Calculated properties

compound & case & method & remark & shift of the vacuum level from the unmodified surface (against the potential deep in the slab) [eV] \\
\hline
reorganized amorphous Si₃N₄ surface with NH₂ and NH terminations after displacement of 2.6 NH₂ nm⁻² by F & surface area of 1.16 nm² per cell & rev-vdW-DF2//r2SCAN+rVV10 & one patch of a glass that a learned potential made & 0.78 \\
hydroxyl-covered β-Ga₂O₃(010) (5.8 bridging and 5.8 terminal OH/nm²) after OH-to-Cl ligand exchange at 2.9 sites/nm² & surface area of 1.37 nm² per cell & HSE06//r2SCAN+rVV10 & - & 0.95 \\